Relaxed structures from a DFT study of these cases:
- a 2-atom Ti cluster on bare monoclinic HfO2(-111)
- a single Ti adatom on bare monoclinic HfO2(-111)
- a 3-atom Ti cluster on bare monoclinic HfO2(-111)
- a 4-atom Ti cluster on bare monoclinic HfO2(-111)
- a 5-atom Ti cluster on bare monoclinic HfO2(-111)
- a 6-atom Ti cluster on bare monoclinic HfO2(-111)

They can include metastable forms and reference structures, such as a clean host or a free molecule. Learned potentials proposed many of the starting structures, and made any amorphous part.

A slab (Hf36O72Ti, net moment 2 μB), relaxed in r2SCAN+rVV10 with the first 36 atoms held:
109
Lattice="11.8704 0 0 -4.9449 11.0328 0 0 0 27.3" pbc="T T F"
O 7.924 3.174 2
O 2.319 6.852 2
O -3.286 10.529 2
O 10.59 0.416 2.448
O 4.985 4.093 2.448
O -0.62 7.771 2.448
O 4.385 0.5 2.553
O -1.22 4.177 2.553
O 5.045 7.855 2.553
O 8.164 0.628 2.949
Hf 9.442 2.306 2.904
O 2.559 4.306 2.949
Hf 3.837 5.984 2.904
O -3.046 7.983 2.949
Hf -1.768 9.662 2.904
O 1.771 1.988 3.136
O 8.036 5.665 3.136
O 2.431 9.343 3.136
Hf 3.79 2.556 3.16
Hf -1.815 6.234 3.16
Hf 4.451 9.911 3.16
Hf 6.25 0.095 3.445
Hf 0.579 0.316 3.425
Hf 0.645 3.772 3.445
Hf 6.844 3.994 3.425
Hf 6.91 7.45 3.445
Hf 1.239 7.671 3.425
O 5.826 2.098 3.943
O 0.221 5.776 3.943
O 6.486 9.454 3.943
O -0.571 2.208 4.154
O 5.695 5.886 4.154
O 0.09 9.564 4.154
O 8.513 3.06 4.492
O 2.908 6.738 4.492
O -2.697 10.416 4.492
O 3.745 2.911 5.13
O -1.867 6.574 5.13
O 4.397 10.258 5.124
O 6.64 0.189 5.496
O 1.03 3.862 5.496
O 7.299 7.52 5.503
O 0.236 0.276 5.728
O 6.497 3.94 5.736
O 0.881 7.62 5.729
Hf 5.497 2.024 6.042
Hf -0.124 5.703 6.03
Hf 6.128 9.391 6.043
O 4.21 0.437 6.163
O -1.401 4.111 6.206
O 4.874 7.78 6.172
Hf -0.284 2.249 6.277
Hf 5.98 5.916 6.276
Hf 0.376 9.605 6.268
Hf 8.531 3.513 6.517
Hf 2.933 7.229 6.493
Hf -2.667 10.899 6.481
O 9.654 1.679 6.586
O 4.042 5.353 6.584
O -1.563 9.027 6.599
Hf 8.383 0.092 6.742
Hf 2.769 3.768 6.732
Hf -2.844 7.435 6.733
O 1.784 1.844 7.038
O 2.407 9.201 7.031
O 8.036 5.488 7.082
O 7.217 1.928 7.309
O 1.611 5.602 7.273
O -3.99 9.292 7.254
O -1.099 6.548 7.648
O 5.166 10.224 7.64
O 4.497 2.874 7.65
O -0.192 2.791 8.26
O 6.019 6.43 8.281
O 0.408 10.178 8.256
O 3.254 7.251 8.594
O -2.387 10.957 8.611
O 8.881 3.482 8.707
O 8.053 0.012 8.792
O 2.421 3.716 8.838
O -3.191 7.415 8.804
Hf 1.415 1.774 9.267
Hf 2.027 5.724 9.315
Hf 2.068 9.184 9.315
Hf -3.635 9.389 9.297
Hf 7.659 5.481 9.35
O 0.872 7.549 9.431
O 0.19 0.141 9.487
Hf 7.578 1.973 9.455
Hf 4.45 3.254 9.61
O 6.473 3.809 9.599
Hf -1.133 7.046 9.588
Hf -1.162 3.803 9.738
Hf 5.072 10.503 9.693
O 5.668 1.508 9.877
Hf 5.064 7.144 9.878
O 6.355 8.835 9.879
Hf -0.543 10.862 9.855
O 0.182 5.323 10.059
O 3.878 5.303 10.228
O -2.325 5.511 10.242
O -1.749 9.009 10.21
O 3.24 1.712 10.306
O 3.889 8.96 10.346
O 0.966 9.961 10.747
O 8.919 1.105 10.79
O 0.29 2.565 10.801
O 6.595 6.281 10.78
Ti 10.544 1.777 11.533

A slab (Hf36O72Ti, net moment 2 μB), relaxed in r2SCAN+rVV10 with the first 36 atoms held:
109
Lattice="11.8704 0 0 -4.9449 11.0328 0 0 0 27.3" pbc="T T F"
O 7.924 3.174 2
O 2.319 6.852 2
O -3.286 10.529 2
O 10.59 0.416 2.448
O 4.985 4.093 2.448
O -0.62 7.771 2.448
O 4.385 0.5 2.553
O -1.22 4.177 2.553
O 5.045 7.855 2.553
O 8.164 0.628 2.949
Hf 9.442 2.306 2.904
O 2.559 4.306 2.949
Hf 3.837 5.984 2.904
O -3.046 7.983 2.949
Hf -1.768 9.662 2.904
O 1.771 1.988 3.136
O 8.036 5.665 3.136
O 2.431 9.343 3.136
Hf 3.79 2.556 3.16
Hf -1.815 6.234 3.16
Hf 4.451 9.911 3.16
Hf 6.25 0.095 3.445
Hf 0.579 0.316 3.425
Hf 0.645 3.772 3.445
Hf 6.844 3.994 3.425
Hf 6.91 7.45 3.445
Hf 1.239 7.671 3.425
O 5.826 2.098 3.943
O 0.221 5.776 3.943
O 6.486 9.454 3.943
O -0.571 2.208 4.154
O 5.695 5.886 4.154
O 0.09 9.564 4.154
O 8.513 3.06 4.492
O 2.908 6.738 4.492
O -2.697 10.416 4.492
O 3.732 2.903 5.138
O -1.872 6.577 5.125
O 4.401 10.244 5.128
O 6.638 0.18 5.495
O 1.035 3.85 5.504
O 7.295 7.537 5.498
O 0.232 0.263 5.733
O 6.491 3.943 5.736
O 0.886 7.623 5.734
Hf 5.477 2.033 6.031
Hf 6.149 9.372 6.032
Hf -0.114 5.704 6.051
O 4.214 0.43 6.183
O -1.386 4.102 6.2
O 4.874 7.783 6.213
Hf -0.279 2.242 6.273
Hf 5.979 5.924 6.284
Hf 0.367 9.598 6.269
Hf 8.539 3.544 6.498
Hf 2.925 7.176 6.492
Hf -2.67 10.898 6.494
O 9.639 1.675 6.558
O 4.041 5.344 6.574
O -1.563 9.034 6.59
Hf 8.383 0.098 6.715
Hf -2.829 7.423 6.743
Hf 2.754 3.769 6.776
O 2.438 9.182 7.027
O 1.766 1.84 7.056
O 8.014 5.519 7.051
O 7.216 1.92 7.275
O 1.619 5.606 7.282
O -3.984 9.278 7.282
O -1.13 6.543 7.62
O 5.188 10.258 7.633
O 4.511 2.873 7.659
O -0.278 2.667 8.287
O 5.993 6.394 8.303
O 0.449 10.134 8.279
O 8.823 3.556 8.61
O 3.216 7.264 8.636
O -2.348 10.921 8.615
O 8.04 0 8.806
O 2.415 3.686 8.873
O -3.189 7.351 8.855
Hf 2.181 9.121 9.2
Hf 7.613 1.992 9.329
Hf -3.604 9.362 9.332
Hf 1.412 1.803 9.355
Hf 7.646 5.445 9.353
O 0.781 7.549 9.433
Hf 2.021 5.712 9.459
Hf 4.472 3.208 9.625
O 6.489 3.756 9.645
Hf -1.218 6.854 9.635
Hf 5.157 10.602 9.6
O 0.25 0.113 9.653
O 0.052 5.144 9.729
O 6.364 8.83 9.84
Hf -0.556 10.819 9.835
O 5.732 1.406 9.91
Hf -1.196 3.476 9.863
Hf 5.067 7.14 9.912
O 3.977 5.213 10.146
O 9.47 1.59 10.223
O -1.746 8.997 10.242
O 3.284 1.649 10.324
O -2.38 5.309 10.346
O 3.956 9.097 10.295
O 0.332 2.625 10.778
O 6.597 6.277 10.794
O 0.964 9.754 10.827
Ti 0.923 7.892 11.48

A slab (Hf36O72Ti, net moment 4 μB), relaxed in r2SCAN+rVV10 with the first 36 atoms held:
109
Lattice="11.8704 0 0 -4.9449 11.0328 0 0 0 27.3" pbc="T T F"
O 7.924 3.174 2
O 2.319 6.852 2
O -3.286 10.529 2
O 10.59 0.416 2.448
O 4.985 4.093 2.448
O -0.62 7.771 2.448
O 4.385 0.5 2.553
O -1.22 4.177 2.553
O 5.045 7.855 2.553
O 8.164 0.628 2.949
Hf 9.442 2.306 2.904
O 2.559 4.306 2.949
Hf 3.837 5.984 2.904
O -3.046 7.983 2.949
Hf -1.768 9.662 2.904
O 1.771 1.988 3.136
O 8.036 5.665 3.136
O 2.431 9.343 3.136
Hf 3.79 2.556 3.16
Hf -1.815 6.234 3.16
Hf 4.451 9.911 3.16
Hf 6.25 0.095 3.445
Hf 0.579 0.316 3.425
Hf 0.645 3.772 3.445
Hf 6.844 3.994 3.425
Hf 6.91 7.45 3.445
Hf 1.239 7.671 3.425
O 5.826 2.098 3.943
O 0.221 5.776 3.943
O 6.486 9.454 3.943
O -0.571 2.208 4.154
O 5.695 5.886 4.154
O 0.09 9.564 4.154
O 8.513 3.06 4.492
O 2.908 6.738 4.492
O -2.697 10.416 4.492
O 3.736 2.908 5.135
O -1.873 6.58 5.124
O 4.402 10.246 5.128
O 6.639 0.18 5.495
O 1.035 3.852 5.502
O 7.298 7.537 5.499
O 0.231 0.263 5.734
O 6.491 3.944 5.735
O 0.888 7.624 5.73
Hf 5.479 2.032 6.031
Hf -0.118 5.706 6.05
Hf 6.151 9.371 6.034
O 4.211 0.433 6.175
O -1.389 4.103 6.193
O 4.873 7.784 6.204
Hf -0.28 2.242 6.272
Hf 5.982 5.925 6.28
Hf 0.368 9.597 6.267
Hf 8.54 3.545 6.498
Hf 2.927 7.186 6.492
Hf -2.671 10.9 6.494
O 9.641 1.673 6.562
O 4.045 5.347 6.582
O -1.56 9.035 6.592
Hf 8.382 0.096 6.718
Hf -2.823 7.425 6.749
Hf 2.756 3.77 6.765
O 2.435 9.182 7.029
O 1.768 1.841 7.052
O 8.019 5.519 7.053
O 7.216 1.919 7.275
O 1.621 5.607 7.278
O -3.982 9.278 7.285
O -1.123 6.544 7.62
O 5.184 10.247 7.638
O 4.51 2.873 7.657
O -0.274 2.68 8.282
O 6.004 6.412 8.294
O 0.447 10.15 8.27
O 8.826 3.554 8.609
O 3.219 7.264 8.639
O -2.35 10.926 8.614
O 8.039 0.001 8.81
O 2.418 3.696 8.86
O -3.18 7.358 8.863
Hf 2.16 9.127 9.214
Hf 1.411 1.804 9.35
Hf 7.612 1.995 9.327
Hf -3.598 9.365 9.336
Hf 7.659 5.449 9.35
Hf 2.007 5.708 9.425
O 0.797 7.536 9.426
O 0.243 0.118 9.636
Hf 4.469 3.226 9.621
O 6.485 3.772 9.624
Hf 5.151 10.597 9.605
O 0.056 5.133 9.727
Hf -1.202 6.856 9.652
Hf -0.553 10.841 9.828
O 5.726 1.434 9.903
Hf -1.196 3.473 9.862
Hf 5.081 7.147 9.896
O 6.371 8.837 9.855
O 9.47 1.586 10.223
O 3.949 5.24 10.174
O 3.28 1.669 10.317
O -2.376 5.303 10.347
O -1.737 9.013 10.257
O 3.948 9.078 10.303
O 0.332 2.618 10.774
O 6.6 6.275 10.786
O 0.968 9.819 10.817
Ti 0.831 7.961 11.535

A slab (Hf36O72Ti, net moment 2 μB), relaxed in r2SCAN+rVV10 with the first 36 atoms held:
109
Lattice="11.8704 0 0 -4.9449 11.0328 0 0 0 27.3" pbc="T T F"
O 7.924 3.174 2
O 2.319 6.852 2
O -3.286 10.529 2
O 10.59 0.416 2.448
O 4.985 4.093 2.448
O -0.62 7.771 2.448
O 4.385 0.5 2.553
O -1.22 4.177 2.553
O 5.045 7.855 2.553
O 8.164 0.628 2.949
Hf 9.442 2.306 2.904
O 2.559 4.306 2.949
Hf 3.837 5.984 2.904
O -3.046 7.983 2.949
Hf -1.768 9.662 2.904
O 1.771 1.988 3.136
O 8.036 5.665 3.136
O 2.431 9.343 3.136
Hf 3.79 2.556 3.16
Hf -1.815 6.234 3.16
Hf 4.451 9.911 3.16
Hf 6.25 0.095 3.445
Hf 0.579 0.316 3.425
Hf 0.645 3.772 3.445
Hf 6.844 3.994 3.425
Hf 6.91 7.45 3.445
Hf 1.239 7.671 3.425
O 5.826 2.098 3.943
O 0.221 5.776 3.943
O 6.486 9.454 3.943
O -0.571 2.208 4.154
O 5.695 5.886 4.154
O 0.09 9.564 4.154
O 8.513 3.06 4.492
O 2.908 6.738 4.492
O -2.697 10.416 4.492
O 3.743 2.908 5.128
O -1.889 6.572 5.131
O 4.398 10.237 5.136
O 6.638 0.172 5.495
O 1.03 3.855 5.498
O 7.306 7.534 5.508
O 0.219 0.252 5.743
O 6.499 3.951 5.744
O 0.899 7.632 5.717
Hf 5.481 2.02 6.027
Hf -0.131 5.714 6.021
Hf 6.171 9.366 6.051
O 4.208 0.438 6.195
O -1.389 4.103 6.207
O 4.873 7.784 6.192
Hf -0.29 2.234 6.272
Hf 5.986 5.928 6.28
Hf 0.362 9.603 6.278
Hf 8.541 3.541 6.503
Hf 2.932 7.215 6.487
O -1.571 9.038 6.544
Hf -2.69 10.874 6.499
O 9.636 1.657 6.562
O 4.042 5.356 6.603
Hf 8.372 0.067 6.734
Hf 2.758 3.762 6.73
Hf -2.823 7.455 6.794
O 1.764 1.836 7.039
O 8.028 5.526 7.096
O 2.413 9.185 7.068
O 7.207 1.902 7.273
O 1.61 5.619 7.276
O -3.979 9.263 7.329
O 4.511 2.876 7.641
O -1.059 6.609 7.59
O 5.158 10.21 7.653
O -0.277 2.663 8.287
O 6.002 6.458 8.288
O 0.413 10.104 8.287
O 8.838 3.503 8.589
O 3.166 7.28 8.633
O -2.334 10.901 8.595
O 2.427 3.708 8.808
O 3.068 11.026 8.843
O -3.117 7.373 8.945
Hf 1.399 1.786 9.33
Hf 7.609 1.996 9.312
Hf 2.004 5.684 9.34
Hf 2.054 9.115 9.306
Hf 7.651 5.468 9.364
Hf -3.535 9.387 9.511
O 0.226 0.105 9.556
Hf 4.463 3.308 9.589
O 6.482 3.816 9.554
Hf -1.165 6.582 9.623
Hf 5.137 10.568 9.61
Hf 4.35 0.003 9.804
O 0.14 5.002 9.805
O 5.715 1.54 9.917
Hf -1.22 3.358 9.895
Hf 5.079 7.186 9.879
O 0.888 7.443 9.886
O 6.376 8.852 9.922
O 9.467 1.56 10.239
O 3.875 5.305 10.21
O 3.266 1.793 10.276
O 3.901 9.047 10.314
O 9.464 5.152 10.376
O 0.323 2.52 10.788
O 6.563 6.276 10.787
O 0.883 9.934 10.808
O -2.07 9.884 10.958
Ti -0.593 8.68 11.288

A slab (Hf36O72Ti, net moment 4 μB), relaxed in PBEsol with the first 36 atoms held:
109
Lattice="11.8704 0 0 -4.9449 11.0328 0 0 0 27.3" pbc="T T F"
O 7.924 3.174 2
O 2.319 6.852 2
O -3.286 10.529 2
O 10.59 0.416 2.448
O 4.985 4.093 2.448
O -0.62 7.771 2.448
O 4.385 0.5 2.553
O -1.22 4.177 2.553
O 5.045 7.855 2.553
O 8.164 0.628 2.949
Hf 9.442 2.306 2.904
O 2.559 4.306 2.949
Hf 3.837 5.984 2.904
O -3.046 7.983 2.949
Hf -1.768 9.662 2.904
O 1.771 1.988 3.136
O 8.036 5.665 3.136
O 2.431 9.343 3.136
Hf 3.79 2.556 3.16
Hf -1.815 6.234 3.16
Hf 4.451 9.911 3.16
Hf 6.25 0.095 3.445
Hf 0.579 0.316 3.425
Hf 0.645 3.772 3.445
Hf 6.844 3.994 3.425
Hf 6.91 7.45 3.445
Hf 1.239 7.671 3.425
O 5.826 2.098 3.943
O 0.221 5.776 3.943
O 6.486 9.454 3.943
O -0.571 2.208 4.154
O 5.695 5.886 4.154
O 0.09 9.564 4.154
O 8.513 3.06 4.492
O 2.908 6.738 4.492
O -2.697 10.416 4.492
O 3.733 2.902 5.135
O -1.875 6.575 5.125
O 4.401 10.243 5.128
O 6.635 0.181 5.494
O 1.032 3.852 5.5
O 7.295 7.536 5.497
O 0.231 0.26 5.73
O 6.493 3.942 5.731
O 0.887 7.621 5.726
Hf 5.475 2.026 6.025
Hf -0.122 5.7 6.043
Hf 6.148 9.366 6.027
O 4.209 0.429 6.181
O -1.393 4.1 6.194
O 4.87 7.781 6.202
Hf -0.278 2.243 6.268
Hf 5.983 5.925 6.278
Hf 0.37 9.598 6.265
Hf 8.534 3.541 6.498
Hf 2.921 7.182 6.491
Hf -2.677 10.894 6.494
O 9.641 1.673 6.562
O 4.043 5.346 6.574
O -1.561 9.035 6.588
Hf 8.382 0.097 6.72
Hf 2.756 3.77 6.767
Hf -2.822 7.426 6.752
O 2.431 9.181 7.025
O 1.763 1.839 7.051
O 8.013 5.517 7.054
O 7.216 1.915 7.272
O 1.618 5.604 7.278
O -3.982 9.273 7.282
O -1.12 6.546 7.618
O 5.182 10.246 7.63
O 4.508 2.873 7.651
O -0.275 2.684 8.278
O 5.999 6.412 8.292
O 0.445 10.141 8.273
O 8.819 3.552 8.61
O 3.214 7.259 8.635
O -2.357 10.923 8.614
O 3.092 11.03 8.807
O 2.416 3.689 8.858
O -3.185 7.352 8.86
Hf 2.163 9.122 9.211
Hf 1.406 1.796 9.343
Hf 7.611 1.992 9.323
Hf 7.653 5.441 9.346
Hf -3.6 9.361 9.333
Hf 2.011 5.702 9.418
O 0.794 7.526 9.442
O 0.239 0.111 9.629
Hf 4.465 3.218 9.615
O 6.48 3.762 9.631
Hf -1.211 6.848 9.648
Hf 5.148 10.592 9.596
O 0.056 5.128 9.737
Hf -0.559 10.834 9.825
O 5.722 1.427 9.906
Hf -1.198 3.468 9.858
Hf 5.077 7.143 9.894
O 6.37 8.834 9.861
O 9.467 1.58 10.213
O 3.941 5.234 10.175
O 3.278 1.664 10.309
O 9.49 5.297 10.342
O -1.745 9.008 10.254
O 3.954 9.075 10.291
O 0.326 2.607 10.77
O 6.592 6.264 10.783
O 0.955 9.803 10.822
Ti 0.825 7.963 11.481

A slab (Hf36O72Ti, net moment 2 μB), relaxed in rev-vdW-DF2 with the first 36 atoms held:
109
Lattice="11.8704 0 0 -4.9449 11.0328 0 0 0 27.3" pbc="T T F"
O 7.924 3.174 2
O 2.319 6.852 2
O -3.286 10.529 2
O 10.59 0.416 2.448
O 4.985 4.093 2.448
O -0.62 7.771 2.448
O 4.385 0.5 2.553
O -1.22 4.177 2.553
O 5.045 7.855 2.553
O 8.164 0.628 2.949
Hf 9.442 2.306 2.904
O 2.559 4.306 2.949
Hf 3.837 5.984 2.904
O -3.046 7.983 2.949
Hf -1.768 9.662 2.904
O 1.771 1.988 3.136
O 8.036 5.665 3.136
O 2.431 9.343 3.136
Hf 3.79 2.556 3.16
Hf -1.815 6.234 3.16
Hf 4.451 9.911 3.16
Hf 6.25 0.095 3.445
Hf 0.579 0.316 3.425
Hf 0.645 3.772 3.445
Hf 6.844 3.994 3.425
Hf 6.91 7.45 3.445
Hf 1.239 7.671 3.425
O 5.826 2.098 3.943
O 0.221 5.776 3.943
O 6.486 9.454 3.943
O -0.571 2.208 4.154
O 5.695 5.886 4.154
O 0.09 9.564 4.154
O 8.513 3.06 4.492
O 2.908 6.738 4.492
O -2.697 10.416 4.492
O -1.876 6.58 5.139
O 4.396 10.246 5.141
O 3.728 2.901 5.152
O 6.641 0.182 5.508
O 1.037 3.852 5.516
O 7.299 7.538 5.51
O 0.228 0.261 5.75
O 0.882 7.621 5.749
O 6.487 3.94 5.752
Hf 5.475 2.031 6.046
Hf 6.147 9.369 6.046
Hf -0.118 5.702 6.067
O 4.211 0.426 6.204
O -1.395 4.1 6.211
O 4.867 7.779 6.226
Hf -0.277 2.245 6.295
Hf 5.981 5.927 6.307
Hf 0.371 9.599 6.292
Hf 8.531 3.537 6.52
Hf 2.916 7.171 6.51
Hf -2.677 10.891 6.514
O 9.641 1.67 6.586
O 4.041 5.338 6.594
O -1.561 9.028 6.614
Hf 8.382 0.091 6.746
Hf 2.751 3.764 6.804
Hf -2.828 7.417 6.773
O 1.762 1.835 7.084
O 8.009 5.514 7.079
O 2.435 9.177 7.057
O 7.209 1.911 7.312
O 1.61 5.6 7.316
O -3.989 9.271 7.314
O 4.513 2.861 7.696
O -1.129 6.527 7.663
O 5.188 10.241 7.67
O -0.278 2.691 8.325
O 5.985 6.397 8.344
O 0.44 10.117 8.329
O 8.826 3.554 8.645
O -2.343 10.922 8.647
O 3.221 7.259 8.666
O 2.416 3.678 8.915
O -3.201 7.343 8.895
O 3.096 11.024 8.85
Hf 2.189 9.108 9.253
Hf 1.411 1.8 9.403
Hf 7.613 1.985 9.378
Hf 7.639 5.439 9.402
Hf -3.609 9.358 9.374
Hf 2.034 5.706 9.504
O 0.765 7.541 9.489
Hf 5.153 10.598 9.649
O 0.243 0.114 9.687
Hf 4.468 3.196 9.675
O 6.483 3.748 9.694
Hf -1.237 6.848 9.694
O 0.06 5.15 9.837
Hf -1.2 3.471 9.923
O 6.367 8.825 9.915
Hf -0.568 10.807 9.893
O 5.733 1.391 9.973
Hf 5.061 7.135 9.972
O 3.975 5.202 10.216
O 9.466 1.586 10.289
O -1.767 8.996 10.305
O 3.277 1.639 10.392
O 9.478 5.296 10.417
O 3.96 9.091 10.365
O 0.327 2.602 10.842
O 6.599 6.272 10.857
O 0.959 9.732 10.909
Ti 0.934 7.877 11.477

A slab (Hf36O72Ti2, net moment 4 μB), relaxed in r2SCAN+rVV10 with the first 36 atoms held:
110
Lattice="11.8704 0 0 -4.9449 11.0328 0 0 0 27.3" pbc="T T F"
O 7.924 3.174 2
O 2.319 6.852 2
O -3.286 10.529 2
O 10.59 0.416 2.448
O 4.985 4.093 2.448
O -0.62 7.771 2.448
O 4.385 0.5 2.553
O -1.22 4.177 2.553
O 5.045 7.855 2.553
O 8.164 0.628 2.949
Hf 9.442 2.306 2.904
O 2.559 4.306 2.949
Hf 3.837 5.984 2.904
O -3.046 7.983 2.949
Hf -1.768 9.662 2.904
O 1.771 1.988 3.136
O 8.036 5.665 3.136
O 2.431 9.343 3.136
Hf 3.79 2.556 3.16
Hf -1.815 6.234 3.16
Hf 4.451 9.911 3.16
Hf 6.25 0.095 3.445
Hf 0.579 0.316 3.425
Hf 0.645 3.772 3.445
Hf 6.844 3.994 3.425
Hf 6.91 7.45 3.445
Hf 1.239 7.671 3.425
O 5.826 2.098 3.943
O 0.221 5.776 3.943
O 6.486 9.454 3.943
O -0.571 2.208 4.154
O 5.695 5.886 4.154
O 0.09 9.564 4.154
O 8.513 3.06 4.492
O 2.908 6.738 4.492
O -2.697 10.416 4.492
O 3.725 2.898 5.122
O -1.862 6.567 5.132
O 4.391 10.256 5.137
O 6.635 0.151 5.503
O 1.035 3.865 5.5
O 7.299 7.532 5.494
O 0.225 0.264 5.734
O 6.49 3.955 5.725
O 0.899 7.625 5.73
Hf -0.111 5.692 6.032
Hf 6.136 9.385 6.03
Hf 5.487 2.03 6.057
O 4.222 0.416 6.235
O -1.389 4.111 6.199
O 4.875 7.786 6.185
Hf -0.28 2.252 6.279
Hf 5.976 5.919 6.275
Hf 0.379 9.59 6.276
Hf 8.527 3.51 6.489
Hf 2.938 7.223 6.494
O -1.582 9.026 6.546
Hf -2.678 10.894 6.485
O 9.66 1.669 6.582
O 4.043 5.369 6.604
Hf -2.83 7.442 6.723
Hf 8.364 0.101 6.761
Hf 2.789 3.747 6.757
O 1.756 1.838 7.05
O 8.035 5.508 7.036
O 2.429 9.198 7.086
O 7.235 1.928 7.232
O 1.625 5.62 7.289
O -4.006 9.26 7.279
O 4.478 2.877 7.607
O -1.062 6.589 7.645
O 5.176 10.221 7.659
O -0.247 2.753 8.287
O 6.049 6.456 8.299
O 0.363 9.91 8.319
O 8.868 3.612 8.624
O 3.239 7.278 8.634
O -2.418 10.887 8.586
O -3.164 7.347 8.824
O 8.029 0.004 8.859
O 2.413 3.691 8.87
Hf 7.775 5.422 9.24
Hf 1.379 1.782 9.342
Hf 2.007 5.705 9.339
Hf -3.632 9.326 9.327
Hf 7.689 2.033 9.428
O 6.413 3.826 9.386
Hf 2.1 9.162 9.356
O 0.222 0.08 9.628
O 5.625 1.408 9.589
Hf -1.104 6.922 9.61
Hf 5.136 10.572 9.621
Hf 4.405 3.2 9.671
O 0.106 5.177 9.823
O 0.921 7.517 9.781
Hf -0.661 10.789 9.788
Hf -1.181 3.485 9.891
Hf 5.063 7.11 9.87
O 6.388 8.757 9.944
O 9.641 1.549 10.107
O -1.752 8.963 10.241
O 3.23 1.592 10.309
O 3.84 5.343 10.252
O -2.293 5.423 10.32
O 3.936 9.024 10.35
O 0.348 2.616 10.783
O 6.537 5.999 10.845
O 1.062 10.219 10.859
Ti 6.527 4.011 11.487
Ti 6.022 1.147 11.578

A slab (Hf36O72Ti2, net moment 2 μB), relaxed in r2SCAN+rVV10 with the first 36 atoms held:
110
Lattice="11.8704 0 0 -4.9449 11.0328 0 0 0 27.3" pbc="T T F"
O 7.924 3.174 2
O 2.319 6.852 2
O -3.286 10.529 2
O 10.59 0.416 2.448
O 4.985 4.093 2.448
O -0.62 7.771 2.448
O 4.385 0.5 2.553
O -1.22 4.177 2.553
O 5.045 7.855 2.553
O 8.164 0.628 2.949
Hf 9.442 2.306 2.904
O 2.559 4.306 2.949
Hf 3.837 5.984 2.904
O -3.046 7.983 2.949
Hf -1.768 9.662 2.904
O 1.771 1.988 3.136
O 8.036 5.665 3.136
O 2.431 9.343 3.136
Hf 3.79 2.556 3.16
Hf -1.815 6.234 3.16
Hf 4.451 9.911 3.16
Hf 6.25 0.095 3.445
Hf 0.579 0.316 3.425
Hf 0.645 3.772 3.445
Hf 6.844 3.994 3.425
Hf 6.91 7.45 3.445
Hf 1.239 7.671 3.425
O 5.826 2.098 3.943
O 0.221 5.776 3.943
O 6.486 9.454 3.943
O -0.571 2.208 4.154
O 5.695 5.886 4.154
O 0.09 9.564 4.154
O 8.513 3.06 4.492
O 2.908 6.738 4.492
O -2.697 10.416 4.492
O 3.732 2.882 5.135
O -1.875 6.569 5.123
O 4.394 10.249 5.127
O 6.637 0.189 5.5
O 1.033 3.847 5.507
O 7.288 7.517 5.492
O 0.227 0.27 5.731
O 6.488 3.937 5.72
O 0.89 7.622 5.739
Hf 5.477 2.021 6.032
Hf -0.136 5.715 6.044
Hf 6.167 9.374 6.038
O 4.213 0.433 6.225
O -1.384 4.095 6.2
O 4.881 7.781 6.228
Hf -0.28 2.232 6.277
Hf 5.961 5.915 6.251
Hf 0.387 9.607 6.292
Hf 8.55 3.524 6.469
O 4.02 5.342 6.546
Hf 2.927 7.216 6.5
Hf -2.683 10.864 6.524
O 9.639 1.677 6.579
O -1.543 9.035 6.576
Hf 8.371 0.069 6.739
Hf 2.759 3.754 6.745
Hf -2.823 7.476 6.742
O 8.005 5.506 7.022
O 2.437 9.189 7.05
O 1.768 1.821 7.074
O -3.979 9.275 7.243
O 7.228 1.94 7.284
O 1.608 5.604 7.295
O 4.528 2.909 7.647
O -1.119 6.539 7.628
O 5.164 10.258 7.619
O -0.262 2.662 8.309
O 5.954 6.285 8.309
O 0.444 10.117 8.288
O 8.843 3.629 8.622
O 3.252 7.213 8.623
O -2.4 10.895 8.681
O 8.042 0.018 8.843
O 2.423 3.69 8.837
O -3.183 7.339 8.791
Hf 7.693 5.408 9.16
Hf 1.433 1.719 9.341
Hf 7.618 2.025 9.326
Hf 1.992 5.677 9.342
Hf 2.025 9.161 9.384
Hf -3.627 9.313 9.511
O 0.173 0.088 9.635
Hf 4.47 3.273 9.607
Hf 5.11 10.556 9.585
O 6.5 3.838 9.665
Hf -1.134 6.858 9.675
O 0.915 7.441 9.671
O 6.277 8.783 9.651
O 5.727 1.536 9.855
Hf -1.148 3.389 9.91
O 0.046 5.112 9.851
Hf 5.034 7.156 9.851
Hf -0.532 10.932 9.878
O -1.397 8.928 10.034
O 9.465 1.625 10.232
O 3.296 1.754 10.297
O 3.88 5.296 10.265
O 3.915 9.013 10.334
O 9.366 5.375 10.508
O 0.356 2.55 10.796
O 6.756 6.402 10.806
O 1 10.02 10.807
Ti 8.496 6.772 11.703
Ti -1.969 8.776 11.854
